mTASK predicts that RbAgH2Cl4 [#23] (remark: doubtful) has a directionally averaged hole effective mass (harmonic mean) of 4.399 m_0.
PBEsol predicts that PbZn3Te2Se2 [#35] has a directionally averaged hole effective mass (harmonic mean) of 0.630 m_0, a G_Hill of 15.12 GPa, a Hill Young's modulus EH of 40.27 GPa, a maximum phonon frequency at Γ (simulation cell) of 210.6 cm-1, a Poisson's ratio (Hill) of 0.331 and a polycrystalline P-wave velocity of 3.106 km s⁻¹.